Calculated properties

Formula; Space group; Theory; Shear modulus μ [GPa]; Young's modulus E [GPa]
Ca₂Na₂N; P3̄m1; r²SCAN+rVV10; 9; 24
TmKS₂; R3̄m; r²SCAN+rVV10; 34; 85
V2MoGe2; P4/mbm; r2SCAN; 90; 231
Ta₅Zn₂Li₆Sb₅O₃₀; P1; r2SCAN; 105; 254
ReW₃C₄; P6̄m2; r2SCAN; 309; 742
Ta3WO; P4/mmm; r2SCAN; 70; 192
TlCuSe4; Pna21; r²SCAN+rVV10; 9; 24
Ca2Bi2TiTa2O12; P1; r2SCAN; 66; 162
ZrScTe₃; R3m; r2SCAN; 13; 33
Pd₇Fe₅Se₈; Pm; r2SCAN; 33; 88
YGe4; Cmmm; r2SCAN; 49; 123
TiHfMg₂Cu₄O₈; C2/c; r2SCAN; 50; 134